DFT results

* BaPtPuS3 (Cmcm, No. 63): r2SCAN abs(m_spin) on Pu (SOC) 4.10 μ_B
* LiTlNpF6 (P-31c): r2SCAN+U abs(m_spin) on Np (SOC) 2.45 μ_B, net spin moment μS from a spin-orbit calculation 2.87 μB per formula unit
* Ta3Co (Pm-3n, No. 223): r2SCAN abs(m_spin) on Co (SOC) 0.98 μ_B
* Fr2NaPuI6 (Fm-3m, No. 225): r2SCAN+rVV10 abs(m_spin) on Pu (SOC) 4.73 μ_B
* PuAu2Si2 (I4/mmm, No. 139): r2SCAN abs(m_spin) on Pu (SOC) 4.90 μ_B
* FeOsZn (P4/nmm, No. 129): r2SCAN abs(m_spin) on Fe (SOC) 2.94 μ_B
* cubic Mn3B7O13I boracite: r2SCAN+U abs(m_spin) on Mn (SOC) 4.21 μ_B
* Ti3Rh2Pt (Cmmm, No. 65): r2SCAN abs(m_spin) on Ti (SOC) 0.43 μ_B